HSE06 predicts that VTaSiC₃ in P3m1 (remark: without LO-TO splitting) has a highest phonon wavenumber at q = 0 (without LO–TO splitting) of 783 1/cm.

HSE06 gives Sb3AlN3P in P3m1 (remark: without LO-TO splitting) a highest phonon wavenumber at q = 0 (without LO–TO splitting) of 630 1/cm.

r2SCAN0 predicts that ordered Sn₀.₈Si₀.₂S₀.₈Se₁.₂ in P3m1 has a calculated smallest direct gap of 2.350 eV.

HSE12 predicts that In3GaS3Se3 in R3 (-3% biaxial strain in the (0001) plane) has a volume of 21.8 A^3/atom.